Calculations on Hg4Si3GeSe4 [No. 8] with PBEsol (remark: doubtful: the cell and its end members may not have kept one structure) yield an energy of mixing from HgGeSe and HgSiSe in the Pmn21 structure of 0.555 meV/atom.
With HSEsol, we obtain for AuLiCuPSe4 [No. 82] (remark: doubtful: the cell and its end members may not have kept one structure) an energy of mixing from AuCu2PSe4 and AuLi2PSe4 in the I-42m structure of 0.667 meV/atom.
Calculations on SrHfAu2 [No. 123] (constrained to the SrHfPd2 lattice) with HSE06 yield a theoretical band gap of 0.0 eV.
Calculations on Ge2SiC [No. 160] with PBEsol (remark: doubtful: it relaxed to a cell whose proportions differ from the given one's by over 8%) yield a volume of 16 Å³ per atom.
With PBEsol+DMFT, we obtain for CoPdP [No. 129] a largest lasting moment of a d shell in the paramagnet of 0.051 μB, a largest instantaneous moment of a d shell of 1.352 μB and a mass enhancement of the quasiparticles of 1.180.
With HSE06, we obtain for ordered Sn0.5Ge0.5 [No. 187] a volume of 29 Å³ per atom.
Calculations on ordered AlP0.5As0.5 [No. 156] (+2.4% biaxial strain in (0001), no Poisson relaxation) with r²SCAN (remark: without LO-TO splitting) yield a top optical phonon of 402 cm⁻¹.
With r2SCAN+rVV10, we obtain for TiMoTaSe6 [No. 156] (remark: without LO-TO splitting) a top optical phonon of 337 cm⁻¹.
Calculations on Ag2BiAsO6 [No. 5] (under uniaxial strain of +1.2% in the [100] direction) with r2SCAN+SOC yield a volume of 14 Å³ per atom.
With N12, we obtain for Pd2InSn [P4/mmm] (remark: doubtful) a mean Fermi velocity of 7.998 10⁵ m/s.
With r²SCAN, we obtain for CsCo2P2 [No. 139] (under uniaxial strain of -0.8% in the [001] direction) (remark: without LO-TO splitting) a top optical phonon of 391 cm⁻¹.
Calculations on RuNi3Ge2 [No. 99] with r²SCAN yield a volume of 13 Å³ per atom.